First-principles data

PBE0-D3(BJ) on r2SCAN+rVV10 geometries predicts that the reaction P-O + HCl → P-Cl + H-O of one molecule with one P-O bond in phosphosilicate glass with one P to eight Si (modelled as Si32P4O74) (lowest found in a search over such bonds) (remark: barely checked against measurements; the glass is a bond-switching model; probably about 0.2 eV too low, to judge by coupled cluster on molecules; a higher saddle may lie on the way) has an E(TS) − E(free molecule) − E(empty glass) of 1.30 eV.

PBE0-D3(BJ) on r2SCAN+rVV10 geometries gives the reaction Si-CH3 + HCl → Si-Cl + CH4 of one molecule with one Si-CH3 bond in a-SiCN:H (39 at.% H, Si36N22C28H54) (lowest identified by screening such bonds) (remark: barely checked against measurements; the glass is a bond-switching model; probably about 0.2 eV too low, to judge by coupled cluster on molecules; a higher saddle may lie on the way) an E(TS) − E(free molecule) − E(empty glass) of 0.67 eV.

r2SCAN+rVV10 predicts that the reaction Si-O + H2O → Si-OH + H-O of one molecule with one Si-O bond in SiO2 glass (site selected for a low-lying product state, Si–O distance 1.65 Å, first shell of 4 O for the attacked Si and 2 Si for the leaving O, Si–O–Si = 157°) (remark: barely checked against measurements; a learned potential made the glass; probably about 0.2 eV too low, to judge by coupled cluster on molecules) has an E(TS) − E(free molecule) − E(empty glass) of 0.36 eV and an Ea (from the molecule's lowest state next to the bond) of 0.46 eV.

r2SCAN+rVV10 predicts that the reaction O-[C3H9Si]* + MoO2Cl2 → O-MoO2Cl* + [C3H9Si]Cl at a full inhibitor layer of (diethylamino)trimethylsilane (bound by SiMe3(NEt2) + H* → SiC3H9* + C4H11N; 2.7 per nm²), less one molecule per cell, on amorphous Al2O3 surface with an OH density of 7.2 nm⁻² (cell footprint 1.11 nm²) (remark: not checked against measurements; one patch of a glass that a learned potential made; the slab has a lower form) has a transition-state energy referenced to the reactants at infinite separation of 0.14 eV, a reaction barrier from the adsorbed state of 1.39 eV, a final-state energy with products adsorbed, relative to reactants at infinite separation of -0.76 eV and a reaction energy between isolated reactants and isolated products of -0.31 eV.

HSE06-D3(BJ)//r2SCAN+rVV10 gives the reaction [C5H7O2]* + RuCpEt(CO)2 → [C5H7O2]Ru(C5H5)Et(CO)* + CO (RuCpEt(CO)2 = dicarbonyl(cyclopentadienyl)(ethyl)ruthenium) at a full inhibitor layer of acetylacetone (enol) (bound by Hacac + NH2* → C5H7O2* + NH3; 3.4 per nm²) on a-Si3N4 with 4.3 NH2/nm² and 4.3 NH/nm² (cell footprint 1.16 nm²) (remark: not checked against measurements; an unconfirmed saddle; its edge-sharing tetrahedra may be unusually reactive; one patch of a glass that a learned potential made; the slab has a lower form) a transition-state energy referenced to the reactants at infinite separation of 1.75 eV and a reaction barrier from the adsorbed state of 2.40 eV.

optB88-vdW//r2SCAN+rVV10 predicts that the reaction HfCpCl3 → C5H4Cl3Hf* + H* (by C-H scission; HfCpCl3 = trichloro(cyclopentadienyl)hafnium) at a full inhibitor layer of acetic acid (bound by AcOH → C2H3O2* + ½ H2; 7.4 per nm²), less one molecule per cell, on clean W(110) (cell footprint 1.48 nm²) (remark: not checked against measurements; from a constrained structure, not a true saddle) has a transition-state energy referenced to the reactants at infinite separation of 3.38 eV, a reaction barrier from the adsorbed state of 3.92 eV and a shift of the transition-state energy by the inhibitor, inhibited less uninhibited surface, each at its best site of 5.58 eV.

rev-vdW-DF2//r2SCAN+rVV10 gives the reaction [C4H10O3P]* + HfCl4 → Cl* + [C4H10O3P]HfCl3* at a full inhibitor layer of butylphosphonic acid (bound by BuPO3H2 → PC4H10O3* + ½ H2; 5.4 per nm²) on clean Cu(111) (cell footprint 1.48 nm²) (remark: not checked against measurements; a higher saddle may lie on the way; an inhibitor lifts off the surface, over an unknown barrier; includes a rearrangement of the surface; the top may be a constrained point on the way into the layer) a transition-state energy referenced to the reactants at infinite separation of 0.79 eV.

rev-vdW-DF2//r2SCAN+rVV10 predicts that the reaction MoF6 → MoF6* (between the inhibitors) at a full inhibitor layer of aniline (bound by aniline → C6H6N* + ½ H2; 4.5 per nm²) on clean TiN(100) (cell footprint 1.78 nm²) (remark: not checked against measurements; the top may be a constrained point on the way into the layer) has a transition-state energy referenced to the reactants at infinite separation of 0.81 eV.